Calculated properties

Within r2SCAN, Ir$_\text{Si}$ in beta-Si$_{3}$N$_{4}$ (charge +1) is found to have a shortest Ir–N interatomic distance of 1.84 Å, a bond-stretching force constant k between Ir and its nearest N neighbor of 29.0 eV/Å², an iridium–nitrogen separation for the 2nd to 3rd closest neighbouring nitrogen atoms of 1.93 Å, a radial force constant k$_{r}$ between Ir and each of the 2nd to 3rd closest neighbouring N atoms of 18.2 eV/Å², an interatomic distance r(Ir–N) to the 4th closest N atom of 1.97 Å and a k$_{stretch}$(Ir–N) for the 4th nearest N of 13.3 eV/Å².